First-principles data

With r²SCAN, we obtain for Rh on Te's site in alpha-TeO2 (space group P41212) (remark: the spin is unsure) a unpaired electrons (charge -5) of 0.0, a local moment on the Rh atom (charge +4, in its PAW sphere) of 1.15 μB, a local moment on the Rh atom (charge +3, in its PAW sphere) of 0.94 μB, a local moment on the Rh atom (charge +1, in its PAW sphere) of 0.91 μB and a local moment on the Rh atom (charge -2, in its PAW sphere) of 0.80 μB.

Calculations on the F_{O}–Ba_{Hf} center in monoclinic HfO₂ (charge 0, spin 1/2, on the O site with 3 Hf at a mean 2.08 Å, about C1 symmetry, nucleus: O with 3 Hf at 2.05 to 2.11 Å, 2.66 Å from the atom with the most spin) with HSE (remark: this charge is never the stable one) yield a principal ¹⁷O hyperfine value (smallest in size) of -1.95 MHz, a principal ¹⁷O hyperfine value (middle in size) of -2.09 MHz, a principal ¹⁷O hyperfine value (largest in size) of -14.2 MHz and a core-polarization part of the isotropic ¹⁷O hyperfine coupling of 3.20 MHz.

Calculations on a Rh_{Zr} center in hafnium zirconium oxide HfZrO₄ (space group P2₁, #4) (alloy with an ordered atomic arrangement) with DD-RSH-CAM yield a zero phonon line (hole capture at charge -2) of 4.09 eV, a relaxation energy (hole capture at charge -2) of 1.58 eV, a mean phonon energy (hole capture at charge -2) of 54 meV, a lower bound on the Huang Rhys factor (hole capture at charge -2) of 29.6, a classical barrier to nonradiative capture (hole capture at charge -2) of 0.99 eV and an emission peak if radiative (hole capture at charge -2) of 2.50 eV.

With r²SCAN ΔSCF on r²SCAN+rVV10 geometries, we obtain for a surface Mo atom (bonded to O and 10 Mo, and to Cl of the adsorbate; 1.1 Å below the adsorbate-free surface's top heavy atom; one of 2 alike) beside the adsorbed product of the step MoO2Cl2 → MoO2Cl* + Cl* on Mo(110), with half a layer of O in threefold hollows (2×1) (coverage 0.89 per nm²) (remark: its lab check passed, but had no case like this; the product may have lower forms) a core-level Mo 3d5/2 binding energy (from the Fermi level, calibrated to one measured line) of 228.09 eV, a core-level Mo 3d5/2 binding-energy shift (relative to the substrate's own line) of 0.19 eV, an initial-state part of the Mo 3d5/2 shift (relative to the substrate's own line) of 0.34 eV and a final-state (screening) part of the Mo 3d5/2 shift (relative to the substrate's own line) of -0.15 eV.